Computed values

Within PET-MAD-S 1.6 (machine-learned potential), Cd4SbAsI2 (No. 82) is found to have an energy of formation of -0.41 eV/atom.